crystal  case  method  remark  result
wurtzite GaN co-doped with Mg (33.3% of cation sites) and Nb (16.7% of cation sites)  single-domain, fully relaxed Ga24Mg16Nb8N48 supercell, one special quasi-random structure  r²SCAN+rVV10  -  clamped-ion term e33^(0) -0.69 C m⁻²; relaxed-ion minus clamped-ion piezoelectric constant e33 2.48 C m⁻²; clamped-ion C33 370 GPa
wurtzite-type AlN with lanthanum substituted on 33.3% of the cation sites  (0001) growth plane, +3% biaxial strain, one quasi-random Al32La16N48 simulation cell, free of domain walls  r²SCAN+rVV10  -  clamped-ion term e33^(0) -0.62 C m⁻²; relaxed-ion minus clamped-ion piezoelectric constant e33 2.03 C m⁻²; clamped-ion C33 320 GPa
wurtzite GaN co-doped with Zn (4.17% of cation sites) and Ti (4.17% of cation sites)  single-domain, fully relaxed Ga44Zn2Ti2N48 supercell, one special quasi-random structure  r²SCAN+rVV10  -  clamped-ion term e33^(0) -0.92 C m⁻²; relaxed-ion minus clamped-ion piezoelectric constant e33 1.73 C m⁻²; clamped-ion C33 453 GPa
Pca2₁ ZrO2 with 6.25% Ge on the cation sites  (111) thin film under +2% epitaxial strain, equal biaxial, one Zr30Ge2O64 SQS supercell, single-domain, Cartesian 1 along the longest lattice vector of the polar cell, 3 along +P with fluorite as the zero of polarization  r²SCAN+rVV10  the polar phase is strongly distorted  clamped-ion term e33^(0) 0.52 C m⁻²; relaxed-ion minus clamped-ion piezoelectric constant e33 -2.65 C m⁻²; clamped-ion C33 425 GPa
polar orthorhombic (Pca21) ZrO2  (111) film at -2% biaxial strain, single domain, axis 1 the long one and 3 along the polarization as counted from fluorite  r²SCAN+rVV10  -  clamped-ion term e33^(0) 0.66 C m⁻²; relaxed-ion minus clamped-ion piezoelectric constant e33 -2.87 C m⁻²; clamped-ion C33 441 GPa
wurtzite AlN with Nd on 25% of the cation sites  stress-free, one quasi-random Al36Nd12N48 cell, single domain  r²SCAN+rVV10  -  clamped-ion term e33^(0) -0.62 C m⁻²; relaxed-ion minus clamped-ion piezoelectric constant e33 2.01 C m⁻²; clamped-ion C33 380 GPa
orthorhombic (oIII, Pca2_1) Hf0.5Zr0.5O2 with 3.12% of its oxygen sites left vacant without charge compensation  (001) thin film under 0% epitaxial strain, equal biaxial, one Hf16Zr16O62 SQS supercell, single-domain, Cartesian 1 along the longest lattice vector of the polar cell, 3 along +P with fluorite as the zero of polarization  r²SCAN+rVV10  -  clamped-ion term e33^(0) 0.65 C m⁻²; relaxed-ion minus clamped-ion piezoelectric constant e33 -2.49 C m⁻²; clamped-ion C33 420 GPa
polar orthorhombic (Pca21) Hf0.5Zr0.5O2 with Sc on 3.12% of the cation sites and P on 3.12% of the cation sites  stress-free, one quasi-random Hf15Zr15ScPO64 cell, single domain, axis 1 the long one and 3 along the polarization as counted from fluorite  r²SCAN+rVV10  -  clamped-ion term e33^(0) 0.58 C m⁻²; relaxed-ion minus clamped-ion piezoelectric constant e33 -1.95 C m⁻²; clamped-ion C33 434 GPa
polar orthorhombic (Pca21) ZrO2 with In on 3.12% of the cation sites and Nb on 3.12% of the cation sites  stress-free, one quasi-random Zr30InNbO64 cell, single domain, axis 1 the long one and 3 along the polarization as counted from fluorite  r²SCAN+rVV10  -  clamped-ion term e33^(0) 0.66 C m⁻²; relaxed-ion minus clamped-ion piezoelectric constant e33 -2.34 C m⁻²; clamped-ion C33 422 GPa
polar orthorhombic (Pca21) ZrO2 with Gd on 6.25% of the cation sites and compensating vacancies on 1.56% of the O sites  (001) film at +2% biaxial strain, one quasi-random Zr30Gd2O63 cell, single domain, axis 1 the long one and 3 along the polarization as counted from fluorite  r²SCAN+rVV10  -  clamped-ion term e33^(0) 0.56 C m⁻²; relaxed-ion minus clamped-ion piezoelectric constant e33 -2.46 C m⁻²; clamped-ion C33 399 GPa
wurtzite-type Zn0.67Mg0.33O with beryllium substituted on 16.7% of the cation sites  single-domain, fully relaxed Zn24Mg16Be8O48 supercell, one special quasi-random structure  r²SCAN+rVV10  -  clamped-ion term e33^(0) -0.45 C m⁻²; relaxed-ion minus clamped-ion piezoelectric constant e33 1.89 C m⁻²; clamped-ion C33 316 GPa
wurtzite GaN co-doped with Mg (16.7% of cation sites) and Zr (16.7% of cation sites)  single-domain, fully relaxed Ga32Mg8Zr8N48 supercell, one special quasi-random structure  r²SCAN+rVV10  -  clamped-ion term e33^(0) -0.80 C m⁻²; relaxed-ion minus clamped-ion piezoelectric constant e33 2.63 C m⁻²; clamped-ion C33 380 GPa
polar Pca2₁ phase of ZrO2 with 9.38 cat.% Ca and compensating vacancies on 4.69% of O sites  stress-free, one Zr29Ca3O61 SQS, monodomain, 1 = long axis, 3 = polarization direction with fluorite as the nonpolar reference  r²SCAN+rVV10  the polar phase is strongly distorted; functionals disagree widely  clamped-ion term e33^(0) 0.44 C m⁻²; relaxed-ion minus clamped-ion piezoelectric constant e33 -1.24 C m⁻²
polar Pca2₁ phase of ZrO2 with 6.25 cat.% Al and compensating vacancies on 1.56% of O sites  (001) thin film under -1% epitaxial strain, equal biaxial, one Zr30Al2O63 SQS supercell, single-domain, Cartesian 1 along the longest lattice vector of the polar cell, 3 along +P with fluorite as the zero of polarization  r²SCAN+rVV10  -  clamped-ion term e33^(0) 0.59 C m⁻²; relaxed-ion minus clamped-ion piezoelectric constant e33 -2.07 C m⁻²; clamped-ion C33 447 GPa
wurtzite-type AlN with scandium substituted on 8.33% of the cation sites  (0001) growth plane, +3% biaxial strain, one quasi-random Al44Sc4N48 simulation cell, free of domain walls  r²SCAN+rVV10  -  clamped-ion term e33^(0) -0.28 C m⁻²; relaxed-ion minus clamped-ion piezoelectric constant e33 2.78 C m⁻²; clamped-ion C33 389 GPa
wurtzite AlN co-doped with Zn (8.33% of cation sites) and Si (8.33% of cation sites)  (0001) growth plane, 0% biaxial strain, one quasi-random Al40Zn4Si4N48 simulation cell, free of domain walls  r²SCAN+rVV10  -  clamped-ion term e33^(0) -0.48 C m⁻²; relaxed-ion minus clamped-ion piezoelectric constant e33 1.88 C m⁻²; clamped-ion C33 483 GPa